Computed values

compound & symmetry & case & functional & result \\
\hline
Au2 Ti1 & I4/mmm & Zn_Au center, 1/18 substitution & r²SCAN & lattice constant a 3.429 Å; lattice constant c 8.572 Å; mean distance from the doped site to its 10 nearest neighbours 2.805 Å; change in volume per atom -0.430 % \\
Ba2GeO4 & I4/mmm & Na substituting for Ba, 1 in 10 & r²SCAN & lattice constant a 3.976 Å; lattice constant c 13.01 Å; mean distance from the doped site to its 9 nearest neighbours 2.728 Å; change in volume per atom -1.122 % \\